Simulation summary

Calculations on potassium hexafluorotantalate(V) [R$\bar{3}$] with PBEsol yield an elastic stiffness c33 of 16.91 GPa, an elastic stiffness c44 of 12.38 GPa, a Poisson's ratio (Hill) of 0.336, a longitudinal sound velocity v$_{l}$ (polycrystalline) of 2.723 km s⁻¹, a speed of sound (shear waves, polycrystal) of 1.354 km s⁻¹ and a Debye temperature from elastic constants of 157.7 K.